Computed values

formula, symmetry, system, functional, remark, result
"hydroxylated α-Al2O3(0001), with 15.3 bridging OH per nm²", -, "band of the skeletal bend at CH bonded to two C and Ru (mixed with the antisymmetric Ru-C stretch of CH bonded to two C and Ru; one mode per cell) at the reacting site after the step O-H* + Ru(EtCp)2 → O-Ru(EtCp)* + EtCpH, 1.4 nm² cell", r2SCAN+rVV10, such values missed their lab check in r2SCAN+rVV10; the product may have lower forms, harmonic wavenumber 578 cm-1; harmonic wavenumber with D in place of H 511 cm-1
Rh(111) (clean), -, "band of the Co-C stretch of C bonded to Co, O and three Rh (mixed with the symmetric Rh-C stretch of C bonded to Co, O and three Rh; the higher in wavenumber of 2 such; one mode per cell) at the reacting site after the step CoCp(CO)2 → Co(C5H5)(CO)* + CO*, 1.0 nm² cell", DFT-PBEsol, such values missed their lab check in r2SCAN+rVV10; the product may have lower forms, harmonic wavenumber 530 cm-1
zinc-blende GaAs, F-43m, "N on As's site next to interstitial H, charge 0, C3v symmetry, local vibrational mode: the highest of 4, mainly a stretch of N-H", DFT-r2SCAN, -, "harmonic wavenumber 2889 cm-1; harmonic wavenumber (64-site cell, one k-point) 2895 cm-1; harmonic wavenumber (D in place of the defect's H) 2112 cm-1; harmonic wavenumber (¹⁵N in place of ¹⁴N at the defect's N) 2882 cm-1"
α-cristobalite SiO2(101) with a single-silanol density of 4.9 nm⁻², -, "band of the O-H stretch of OH bonded to Ru and Si (one mode per cell) at the reacting site before the step O-Ru(EtCp)* + N2H4 → O-Ru(NHNH2)* + EtCpH (earlier: Ru(EtCp)(dmpd) binds at O-H and loses dmpd as Hdmpd; dmpd = 2,4-dimethylpentadienyl), 1.6 nm² cell", r2SCAN+rVV10, such values missed their lab check in r2SCAN+rVV10, harmonic wavenumber 3789 cm-1; anharmonic wavenumber (Morse estimate) 3604 cm-1; harmonic wavenumber with D in place of H 2758 cm-1
β-Si3N4(0001) with 6.0 NH2/nm² and 6.0 NH/nm², -, "band of the Mo-N stretch of N bonded to two C and Mo (mixed with the skeletal bend at C bonded to three C and N; the lower in wavenumber of 2 such; one mode per cell) at the reacting site after the step N-H* + Mo(NtBu)2(NMe2)2 → N-Mo(NtBu)2(NMe2)* + HNMe2, 1.5 nm² cell", r2SCAN+rVV10, "such values missed their lab check in r2SCAN+rVV10; the product may have lower forms; less sure, as it couples to atoms that were held", harmonic wavenumber 541 cm-1; harmonic wavenumber with D in place of H 486 cm-1
Mo(110) (clean), -, "band of the up-and-down vibration of H bonded to three Mo (mixed with the in-plane vibration of H bonded to three Mo; the lower in wavenumber of 2 such; one mode per cell) at the reacting site before the step SiH2* → SiH* + H* (earlier: SiH4 dissociates at its bond to H, then the fragment gives H to the face), 1.1 nm² cell", DFT-PBEsol, such values missed their lab check in r2SCAN+rVV10, harmonic wavenumber 1126 cm-1
2×1-reconstructed (100) face of silicon with one hydrogen atom chemisorbed on every dimer atom, -, "band of the bend of SiH bonded to three Si (2 modes per cell) at the reacting site before the step Si-H* + B2H6 → Si-B2H5* + H2, 1.2 nm² cell", rev-vdW-DF2, -, harmonic wavenumber (intensity-weighted mean) 592 cm-1
β-gallium oxide, -, "complex of a silicon-on-gallium substitution and a carbon-on-oxygen substitution, charge 0, at a 3-fold site of O and a 4-fold site of Ga, C1 symmetry, local vibrational mode: the 2nd highest of 4", DFT-r2SCAN, "its lab check passed, but had no case like this; may lie within the host's longitudinal optical band", harmonic wavenumber 845 cm-1; harmonic wavenumber (³⁰Si in place of ²⁸Si at the defect's Si) 837 cm-1
rhombohedral LaAlO3, R-3c, "Hf on Al's site next to interstitial H, charge +1, C1 symmetry, local vibrational mode: the 3rd highest of 4", PBEsol at r2SCAN's lattice, "its lab check passed, but had no case like this; may depend on the cell's size and k-points", harmonic wavenumber 831 cm-1
aminated monoclinic HfO2(001) with 3.8 bridging NH2 and 3.8 bridging OH per square nanometre, -, "band of the rock of NH2 bonded to two Hf (2 modes per cell) at the reacting site before the step N-H* + MoO2Cl2 → N-MoO2Cl* + HCl, 1.1 nm² cell", DFT-PBEsol, such values missed their lab check in r2SCAN+rVV10, harmonic wavenumber (intensity-weighted mean) 561 cm-1
4H-silicon carbide, P6_3mc, "complex of a vanadium-on-silicon substitution and a carbon-on-silicon antisite, 4H polytype, charge -1, C1 symmetry, local vibrational mode: the 2nd highest of 5 found about its light atoms, mostly of atoms other than the defect's C, in a phonon gap", HSE06 at r2SCAN's lattice, "its lab check passed, but had no case like this; the defect has a further local mode, which wasn't calculated", "harmonic wavenumber (96-site cell, one k-point) 714 cm-1"
bixbyite yttrium oxide, -, "complex of a hydrogen interstitial defect and an oxygen-site vacancy, charge +1, C1 symmetry, local vibrational mode: the 3rd highest of 3", RPBE at r2SCAN's lattice, the H fills the vacancy, harmonic wavenumber 852 cm-1
zinc-blende SiGe, F-43m, "P on Ge's site, an ordered alloy, charge +1, Td symmetry, local vibrational mode: the highest of 2, 3-fold degenerate", PBEsol at r2SCAN's lattice, -, "harmonic wavenumber (64-site cell, one k-point) 417 cm-1"
bare Ru(0001), -, "band of the up-and-down vibration of H bonded to three Ru (mixed with the in-plane vibration of H bonded to three Ru; one mode per cell) at the reacting site after the step C5H5* → C5H4* + H* (earlier: Cp is adsorbed alone), 1.0 nm² cell", rev-vdW-DF2, such values missed their lab check in r2SCAN+rVV10; the product may have lower forms, harmonic wavenumber 1168 cm-1
wurtzite aluminum nitride, P6_3mc, "complex of a hydrogen interstitial defect and a nitrogen-site vacancy, charge -1, C1 but nearly Cs symmetry, local vibrational mode: the 3rd highest of 3", DFT-r2SCAN, -, harmonic wavenumber 1145 cm-1
α-quartz germanium dioxide, P3_121, "complex of a germanium-site vacancy and a phosphorus-on-germanium substitution, charge -1, C1 symmetry, local vibrational mode: the 6th highest of 6 found about its light atoms, mostly of atoms other than the defect's P and O, in a phonon gap", DFT-r2SCAN, "its lab check passed, but had no case like this; further local modes may be missing", harmonic wavenumber 385 cm-1